DFT results

Ni₅Si₂B in I4/mcm, tetragonal; DFT (r2SCAN); cell volume per atom 10 Å3/atom
NaBTeO₅ in C2/c, monoclinic; DFT (r2SCAN); cell volume per atom 10 Å3/atom
CaSbO₂Cl in Pbcm, orthorhombic; DFT (r2SCAN); cell volume per atom 17 Å3/atom
Os4GeSi3 in R3; r2SCAN+rVV10; cell volume per atom 14 Å3/atom